bare Si0.5Ge0.5(100), with buckled dimers (p(2×2)), C atom (bonded to 3 H and Si; one of 3 alike) of intact adsorbed SiMe3(NMe2), coverage 0.82 per nm² by PBEsol ΔSCF on r2SCAN+rVV10 geometries (remark: its lab check passed, but had no case like this; one random arrangement of the alloy) -> C 1s binding energy (referenced to the vacuum level of the adsorbate-free surface, calibrated to one measured line) 289.58 eV
β-gallium oxide, Re on the Ga site (Re_{Ga}), charge +1, spin 3/2, on the Ga site with 6 O at a mean 2.00 Å, about Cs symmetry, nucleus: Re with 6 O at 2.00 to 2.06 Å, part of the defect and with the most spin by DD-PBE0 on HSE06 geometries (remark: transition-metal guests' couplings missed their lab check; the orbital term is left out, and may be large) -> anisotropic ¹⁸⁷Re hyperfine constant b (A∥ = a + 2b) 7.37 MHz
arsenic dangling bond backed by two gallium atoms in the vicinity of the interface of Al2O3 with arsenic-terminated GaAs(001), 0.7 Å into the GaAs from interface 1, the upper As-terminated (001) face of GaAs against Al2O3, total charge 0, reaction: among the atoms of As• + NH3, a step that breaks As-As, Al-N and N-H and forms As-N, As-H and Al-N by r2SCAN+rVV10 (remark: one path at one site in one model; not checked against measurements) -> EIS relative to neutral DB + NH₃(g) -0.83 eV, final-state energy relative to the isolated neutral dangling bond and gas-phase NH₃ -0.07 eV
the reaction HCOOH* → COOH* + H* on Ru(10-15) precovered with 2.4 Me-amd per nm², 1.69 nm² cell, Me-amd: N,N'-dimethylacetamidinate by harmonic transition-state theory on r2SCAN+rVV10//rev-vdW-DF2 (remark: the same calculation in rev-vdW-DF2 missed its lab check on clean surfaces' barriers; any barrier to entering the layer is left out; no saddle, as the path falls straight to the products) -> log10(reaction probability per collision from the gas) at 300 °C, site blocking by the layer ignored 0.0